First-principles data

compound & symmetry & case & functional & result \\
\hline
Li$_{4}$Rb$_{3}$KTe$_{4}$ & Amm2 & - & evGW0@r2SCAN & theoretical band-gap energy 3.9 eV \\
Ga$_{2}$SiSe & I$\bar{4}$2d & +4.5% shear strain between [100] and [001] & HSE06 & average nearest-neighbor distance 2.415 Å; largest Ga–ligand distance in the first coordination shell 2.587 Å \\